r²SCAN gives Al4SiC4 [P63mc] a modulus of rigidity of 122 GPa and a tensile modulus of 292 GPa. r²SCAN+U predicts that SrNiIrO6 (strontium nickel iridium oxide) [P312, No. 149] has a magnetic moment of 0.0 μB per atom. r²SCAN+DMFT at 600 K with a fixed double counting gives intermetallic Co3Pd4 [I4/mmm, No. 139] (double counting: fixed, bands: r2scan, kelvin: 600) a share of the density of states projected onto magnetic ions at the poorer gap edge in dynamical mean-field theory (0 if there is no gap or a wide band sets it) of 0.00 %. r²SCAN+rVV10 predicts that a (11-20)-oriented AgMoAsS surface [P3m1, No. 156] has a vacuum work function of 4.7 eV. r²SCAN gives the (321) surface plane of VW4Si3 (vanadium tungsten silicide) [I4/mcm, No. 140] a vacuum work function of 4.5 eV. the learned potential PET-OMATPES, at its own relaxed structure and not DFT's predicts that HgWI6 [P-1] has a MLIP-relaxed volume of 50.50 Å³/atom, a MLIP formation energy (MLIP-relaxed structures) of -0.228 eV per atom and a MLIP energy above competing phases (MLIP-relaxed structures) of 17 meV atom⁻¹. r²SCAN gives SrO2 (strontium peroxide) [C2, No. 5] a formation energy from the elements of -1.9 eV per atom. As measured, SrO2 (I4/mmm) has a formation enthalpy of -2.188 eV/atom (298 K). r²SCAN+U+rVV10 predicts that V2O5 (vanadium(V) oxide) [Pnma, No. 62] has a mass per unit volume of 3.55 g cm⁻³ and a decomposition energy (negative if stable) of 24 meV atom⁻¹. Experimentally, V2O5 (rhombic, Pmmn) has a density of 3.357 g/cm³ (291 K). r²SCAN+U gives La2Cu2O5 [Pmmn] a mass per unit volume of 5.52 g cm⁻³. r²SCAN+U gives MgMn2MoO6 [R3] a volume per atom of 11 Å³/atom. r²SCAN predicts that Mn3MoN4 (manganese molybdenum nitride) [P4/mmm, No. 123] has a mass per unit volume of 6.31 g cm⁻³, a decomposition energy (negative if stable) of 253 meV atom⁻¹, a cohesive energy of the solid of 4.67 eV per atom and a density of states at the Fermi energy of 0.33 per eV per atom. r²SCANh predicts that GaLiGeSiN4 [Pc, No. 7] has a computed minimum direct band gap of 4.79 eV, a mass per unit volume of 4.67 g cm⁻³ and a decomposition energy (negative if stable) of -11 meV atom⁻¹. r²SCAN+rVV10 gives Cu4SnTe4 (copper tin telluride) [I4/mmm, No. 139] a mass per unit volume of 7.66 g cm⁻³, a decomposition energy (negative if stable) of 124 meV atom⁻¹, a cohesive energy of the solid of 3.35 eV per atom and a density of states at the Fermi energy of 0.51 per eV per atom. r²SCAN+U gives NaVO5As [P2_1/c, No. 14] a magnetic moment of 0.0 μB per atom. r²SCAN gives Na3BO3 (sodium orthoborate) [Cmcm, No. 63] a magnetic moment of 0.0 μB per atom. HSE predicts that InOsO4 (indium osmium oxide) [P2_1/c, No. 14] has a computed band gap Eg of 2.0 eV.